DFT results

Within DFT-PBEsol, the strontium rhodium arsenide SrRhAs (P6_3/mmc, hexagonal) is found to have a formation energy of -0.79 eV/atom.
the barium aluminum tantalum oxide Ba2AlTaO6 (Fm-3m, cubic) was studied in DFT-PBEsol, where its Poisson's ratio (Hill average) equals 0.252, its longitudinal speed of sound in a polycrystal equals 6.405 km/s, its transverse speed of sound in a polycrystal equals 3.690 km/s and its elastic Debye temperature equals 525.5 K.
Within DFT-r2SCAN, the magnesium cadmium zinc oxide MgCdZnO3 (P-3m1, trigonal) (uniaxial strain ∥ [0001]: -2%) is found to have a mean transverse strain of 0.582 %.
the hafnium magnesium nitride Hf2MgN (Cmcm, orthorhombic) was studied in optB86b-vdW (remark: doubtful: it includes the strain energy of another functional's geometry), where its formation energy equals -0.94 eV/atom.